DFT results

The recoil ejection of SiCl2 from the surface of reconstructed OH-terminated amorphous SiO2 surface with 4.1 HCl/nm² added (24.4 eV kick of the SiCl2 group as a whole away from the surface along its normal, attached through 2 Si-O bonds, Si 2.29 Å below the topmost atom, 1.45 nm² cell at 0 K, one trajectory, fragment = kicked atoms with any co-departing ligands, minus dropped ones) was studied in r2SCAN molecular dynamics (remark: a learned potential made the glass), where its greatest force pulling the departing fragment back equals 8.76 eV/Å and its rise of the departing fragment at the greatest force equals 1.10 Å.
The recoil ejection of HfF from the surface of monoclinic HfO2(-111) with a hydroxylated surface of 2.3 μ1-OH and 2.3 bridging OH per nm², in which 3.1 OH per nm² were replaced by F (outward-normal kick to the whole HfF group incl. shared ligands, 6 Hf-O and 1 F-Hf bonds to the surface, Hf 2.01 Å below the highest atom, 1.31 nm² cell, 0 K, one trajectory, 20.18 eV recoil, departing fragment = kicked atoms plus ligands that stayed on them, minus any that broke away) was studied in r2SCAN molecular dynamics (remark: may be off, as the trajectory didn't conserve energy well), where its greatest force pulling the departing fragment back equals 8.09 eV/Å and its rise of the departing fragment at the greatest force equals 0.76 Å.
The recoil ejection of SiO3 from the surface of initially bare β-Si3N4(10-10), then modified (2 N replaced by 3 O: 6.0 per nm²) (kick along the outward normal to the group SiO3 as a whole with ligands that it shared with its neighbours, which has 1 Si-O and 3 O-Si bonds to the surface and whose Si lies 2.42 Å below the highest atom, 1.32 nm² cell at 0 K, one trajectory after a recoil of 29.67 eV, the departing fragment being the kicked atoms with any ligands that hung on them, less any that have broken away) was studied in r2SCAN molecular dynamics, where its greatest force pulling the departing fragment back equals 11.97 eV/Å and its rise of the departing fragment at the greatest force equals 0.62 Å.